monoclinic ordered La3PTe1.5Se0.5 (C2/m) was studied in r²SCAN+rVV10, where its ε″ (interband, 3 eV) equals 4.8 and its ε″ (interband, 5 eV) equals 8.9.
Within r2SCAN, LaAg4Sn (F-43m) is found to have an ε″ (interband, 0.5 eV) of 29, an ε″ (interband, 0.75 eV) of 27, an ε″ (interband, 1 eV) of 22, an ε″ (interband, 1.25 eV) of 25, an ε″ (interband, 1.5 eV) of 45 and an ε″ (interband, 2 eV) of 30.
Within r2SCAN, orthorhombic MoZn5 (Cmmm) is found to have an ε″ (interband, 3 eV) of 19 and an ε″ (interband, 5 eV) of 15.
tetragonal Au4InSn2Bi (I4/mmm) was studied in r2SCAN, where its ε″ (interband, 0.5 eV) equals 123, its ε″ (interband, 0.75 eV) equals 63, its ε″ (interband, 1 eV) equals 40, its ε″ (interband, 1.25 eV) equals 25, its ε″ (interband, 1.5 eV) equals 22 and its ε″ (interband, 2 eV) equals 16.